First-principles data

r²SCAN+rVV10 run on ZnInGaS₄ [P2₁/m] finished: density = 4.19 g/cm³, energy above competing phases = 9 meV/atom, cohesive energy = 3.67 eV/atom
r²SCAN run on U₃N₅ [C2/m] finished: density = 11.48 g/cm³, energy above competing phases = 30 meV/atom, cohesive energy = 6.68 eV/atom, states at Fermi level = 0.29 per eV per atom
r²SCAN run on NaZnAl2N3 [P21/c] finished: density = 3.80 g/cm³, energy above competing phases = 32 meV/atom, cohesive energy = 4.40 eV/atom
r²SCAN run on Zr₂TiN₄ [Pnma] finished: density = 5.04 g/cm³, cohesive energy = 6.77 eV/atom
r²SCAN+U run on infinite-layer SrFeO₂ [P4/mmm] finished: density = 5.25 g/cm³, energy above competing phases = 26 meV/atom
r²SCAN run on LaYb₂N₃ [P6₃/mmc] finished: density = 9.78 g/cm³, energy above competing phases = 51 meV/atom, cohesive energy = 5.23 eV/atom, states at Fermi level = 0.26 per eV per atom
r²SCAN run on Cs₅AgS₂ [P2₁/c] finished: density = 3.86 g/cm³, energy above competing phases = 39 meV/atom, cohesive energy = 2.41 eV/atom
r²SCAN run on NaRh₂NbO₆ [P6₃/m] finished: density = 6.07 g/cm³, energy above competing phases = 47 meV/atom, cohesive energy = 5.31 eV/atom
r²SCAN run on LiAlW₂N₄ [Pnnm] finished: density = 10.49 g/cm³, energy above competing phases = -59 meV/atom, cohesive energy = 6.07 eV/atom
r²SCAN+rVV10 run on arsenopyrite-type rhodium diphosphide [P2₁/c] finished: density = 6.08 g/cm³, energy above competing phases = -46 meV/atom, cohesive energy = 5.05 eV/atom; vs experiment: density = 6.12 g/cm³ (arsenopyrite, 298 K)
r²SCAN+rVV10 run on Cs₂PbSn [C2/c] finished: density = 5.12 g/cm³, energy above competing phases = 18 meV/atom, cohesive energy = 2.44 eV/atom
r²SCAN run on MgV6O15 [Cm] finished: density = 3.55 g/cm³, energy above competing phases = 52 meV/atom, cohesive energy = 5.84 eV/atom, states at Fermi level = 0.13 per eV per atom